Crystal  Case  Functional  Remark  Result
fluorinated m-HfO2(-111) slab with 18.3 F atoms per nm² of surface  surface F atom (bonded to 2 Hf, and to Zr of the adsorbate; 0.4 Å below the adsorbate-free surface's top heavy atom; F-Hf 2.05 to 2.57 Å, F-adsorbate Zr 2.50 Å) beside intact adsorbed Zr(NMe2)4, coverage 0.76 per nm²  r2SCAN on r2SCAN+rVV10 geometries  the surface is metastable, as it has a lower form; a bond of the surface opens  initial-state Bader charge of F (no core hole) -0.76 e; atoms-in-molecules (AIM) charge on F with the core vacancy present and its charge counted -0.04 e
added fluorine atom in amorphous Ir45Ta55  in one cell, at the highest saddle of the easiest endless path, with nearby atoms Ta 2.06, Ta 2.07, Ta 2.10, Ta 2.43 Å away  r2SCAN  a learned potential made the glass  q_Bader(F) -0.85 e; approximate partial volume of F 12.6 Å³; largest shift in a host atom's position (one tantalum atom) 0.45 Å
clean AlN(10-10) slab  F atom (bonded to C; F-C 1.33 Å) of intact adsorbed octafluorocyclobutane, coverage 1.08 per nm²  r2SCAN on r2SCAN+rVV10 geometries  less sure, as electrons probably drifted into a level that the hole pulls down  atoms-in-molecules (AIM) charge on F with the core vacancy present and its charge counted 0.04 e; Bader electrons gained by the adsorbate upon core-hole creation (overestimates the charge transfer) 0.15
amorphous InGaZnO4 with 6.9 OH groups/nm²  F atom (in a molecule with no bond to the surface; bonded to H; accepting 2 H bonds from O, donating an H bond to O) of intact adsorbed HF, coverage 0.86 per nm²  r2SCAN on r2SCAN+rVV10 geometries  one small patch, and a learned potential made the glass; the surface is metastable, as it has a lower form; at best metastable, as a reacted form is lower; a bond of the surface opens  initial-state Bader charge of F (no core hole) -0.82 e; atoms-in-molecules (AIM) charge on F with the core vacancy present and its charge counted 0.00 e; Bader electrons gained by the adsorbate upon core-hole creation (overestimates the charge transfer) 0.19